Calculated properties

compound  space group  system  functional  energy relative to the unstrained cell [meV/atom]  mean in-plane stress, positive in tension [GPa]
MgZnS2  P-4m2  +0.75% biaxial strain in the (001) plane  SevenNet-l3i5 (machine-learned potential)  0.498  0.489